First-principles data

With r²SCAN, we obtain for an In atom (bonded to 6 O; 3.44 Å from the defect) at an O vacancy holding one H (charge +1; as H on metal; the missing O was bonded to 3 In and 1 Zn; nearest metals Zn at 1.7 Å, In at 2.2 Å, In at 2.5 Å, In at 2.6 Å and In at 3.4 Å) in amorphous In-Ga-Zn oxide (In:Ga:Zn = 3:1:2) (remark: such values missed their lab check, which had only other elements; a learned potential made the glass; includes a lasting rearrangement of the glass) a quadrupole coupling C_Q of ¹¹⁵In of 146 MHz and a field-gradient asymmetry η of 0.62.